Simulation summary

SevenNet-l3i5 (machine-learned potential) gives RbNa₂AgO₂ [Pnnm] an average volume per atom of 20.0 A^3/atom.
r²SCAN predicts that La₃Te₂S [P3̄m1] (external pressure of 4 GPa) has an average volume per atom of 29.5 A^3/atom.